Computed values

## InGaZnO4 with an amorphous structure, O atom (bonded to 1 In and 3 Zn; 3.44 Å from the defect) at an O vacancy (charge 0; the missing O was bonded to 2 Ga and 1 Zn; nearest metals Ga at 1.3 Å, Zn at 1.9 Å, Ga at 2.5 Å, Ga at 3.1 Å and Zn at 3.4 Å)
r²SCAN results
remark: not checked against measurements; a learned potential made the glass; with the core hole its sign may differ
ΔEB(O 1s, initial state) with respect to the pristine-film O average: 0.09 eV
initial-state O 1s core-level binding energy shift relative to the same atom in the defect-free structure: -0.23 eV